Computed values

compound & space group & method & calculated band gap [eV] \\
\hline
beryllium zinc cadmium sulfide BeZn₂CdS₄ & P4̄2m & hybrid DFT (HSE06) & 3.3 \\